Simulation summary

Task: estimate the MACE-MPA-0 (machine-learned potential) result for the Co-Cu compound CoCu [R-3m].
Answer: compression modulus 175 GPa

Task: estimate the SevenNet-l3i5 (machine-learned potential) result for Zr4S7Se [R3m].
Answer: compression modulus 39 GPa

Task: estimate the PET-OMat-S (machine-learned potential) result for the Ta-Fe-Ga compound Ta2Fe3Ga [P63/mmc].
Answer: compression modulus 193 GPa

Q: What does r2SCAN meta-GGA give for In2GaP2As [P3m1]?
A: The compression modulus is 69 GPa.

Task: estimate the PET-OMat-S (machine-learned potential) result for antiperovskite Sc3InN [Pm-3m].
Answer: compression modulus 104 GPa

Q: What does SevenNet-l3i5 (machine-learned potential) give for the Mo-Nb-Co compound MoNbCo6 [P4/mmm]?
A: The compression modulus is 238 GPa.

Q: What does PET-OMat-S (machine-learned potential) give for ZrCuAl2 [P4/nmm]?
A: The compression modulus is 97 GPa.

Task: estimate the PET-OMat-S (machine-learned potential) result for half-Heusler YPtBi.
Answer: compression modulus 79 GPa

Q: What does r2SCAN meta-GGA give for SnSi7 (tin silicide) [P-4m2]?
A: The compression modulus is 88 GPa.

Q: What does DFT (PBEsol) give for In4SeS3 [Pm]?
A: The compression modulus is 33 GPa.

Task: estimate the MACE-MPA-0 (machine-learned potential) result for CuSe (copper selenide) [P42/mmc].
Answer: compression modulus 60 GPa

Q: What does MACE-MPA-0 (machine-learned potential) give for TiGe (titanium germanide) [P63/mmc]?
A: The compression modulus is 92 GPa.

Q: What does PW91 give for InAlBi2 [Amm2]?
A: The compression modulus is 43 GPa.

Q: What does DFT (PBEsol) give for Ag [Fm-3m]?
A: The compression modulus is 119 GPa.
When it is measured, the bulk modulus is 104 GPa (300 K).

Task: estimate the DFT (PBEsol) result for BiScH6 [Fm-3m].
Answer: compression modulus 39 GPa

Task: estimate the r2SCAN meta-GGA result for In2Al2As3Bi [Pm].
Answer: compression modulus 58 GPa